formula	space group	system	method	remark	result
trigonal InGaBAs3	P3m1	-	PBE	-	lattice constant a 3.950 Å; unit-cell parameter c 9.868 Å
monoclinic Sc2Ga2SiO8	C2/m	neutral Li interstitial (Li_i), simulation box of 39 atoms	PBE	doubtful: the moment doesn't fit the electron count, so bands are partly filled on this k-mesh	net spin magnetic moment per cell 0.523 μB; maximum local spin moment 0.102 μB
tetragonal AlFe3Co2Ni2	I4mm	-	EAM (force field)	-	compression modulus 144 GPa
rhombohedral Ga3Al2NP4	R3m	-	SevenNet-0 (machine-learned potential)	-	compression modulus 84 GPa